Simulation summary

| Formula | Space group | Case | Method | Remark | Magnetic moment [μB/atom] | measured |
|---|---|---|---|---|---|---|
| orthorhombic MnAu₅ | Pmmn | -2.4% (100) biaxial strain | GGA-PBEsol | - | 0.71 | - |
| gamma′-trinickel aluminide | - | - | DFT-LDA | - | 0.09 | saturation moment per atom 0.0563 μB (magnetization measurement) |
| Mn4NiC2As | P-6m2 | +1.6% biaxial strain in the (11-20) plane | HISS | - | 1.59 | - |
| rhombohedral VGaO₃ | R3c | in the AlGaO₃ lattice | v2-sregTM | - | 0.40 | - |
| tetragonal SrFeSn₃ | I4mm | - | PBEsol+SOC | - | 0.30 | - |
| tetragonal Ag₄CoAl₅ | P4/mmm | - | GGA-PBEsol | - | 0.06 | - |
| orthorhombic Mo₂Ag₃Co₃ | Amm2 | +3% [010] uniaxial strain | OFR2 | - | 0.37 | - |
| U2Pt2In | P4/mbm | - | rev-vdW-DF2+SOC | not the ground state | 0.51 | - |
| hexagonal Mn₄SnSb₃ | P6̄m2 | ↑↑↓ spin order | mBEEF | - | 0.54 | - |
| cubic FeCu₂Ga | Fm3̄m | under 6 GPa pressure | GGA-PBEsol | - | 0.66 | - |
| orthorhombic Ba₄TiRuO₈ | Cmmm | -1% [010] uniaxial strain | GGA-PBEsol | - | 0.14 | - |
| hexagonal Co₂Al | P6₃/mmc | - | r²SCAN | - | 0.96 | - |
| trigonal RbFeGaF₆ | P312 | sheared by +3.6% between the [0001] and [11̄00] axes | rSCAN | - | 0.44 | - |
| FeRhCo2 | P4/mmm | - | r²SCAN | - | 1.94 | - |
| monoclinic V₄Rh₄As₃P | Pm | - | GGA-PBEsol | - | 0.30 | - |
| tetragonal GaPdMn₂N | P4/mmm | - | DFT-LDA | not the ground state | 0.75 | - |